Compound, Space group, System, observed, Theory, Remark, Result
LiErSe₂, R3̄m, -, -, DFT-PBE, -, magnetic moment 0.74 μ_B/atom
mercury monobromide, I4₁/amd, -, HgBr (I4/mmm): density 7.51 g/cm³, PBE+D3(BJ), doubtful, ρ 7.714 g/cc; mean NN distance 2.823 Å; cell parameter a 7.031 Å; avg. NN distance at the Hg site (2 neighbors) 2.881 Å
NaSb₂NbO₆, P4mm, -, -, DFT-PBE, doubtful, hole effective mass (harmonic mean over directions) 1.308 m0
BaTi₃O₆, P4/mmm, at 3 GPa, -, DFT-PBE, -, volume 11.9 Å³ per atom